{"compound": "KGaSe2", "space_group": "No. 122", "method": "r2SCAN meta-GGA", "calculated density [g/cm^3]": 3.836, "mean nearest-neighbour distance [Å]": 2.628, "lattice constant a [Å]": 7.273, "unit cell dimension c [Å]": 8.732, "mean K-site bond distance (CN = 4) [Å]": 3.261}
{"compound": "Y2AgHgGa4Al2", "space_group": "No. 21", "method": "r2SCAN meta-GGA", "calculated density [g/cm^3]": 7.019, "mean nearest-neighbour distance [Å]": 2.632, "lattice constant a [Å]": 5.917, "lattice parameter b [Å]": 11.06, "unit cell dimension c [Å]": 5.920, "mean nearest-neighbour (NN) distance of silver for a coordination number of 8 [Å]": 2.766}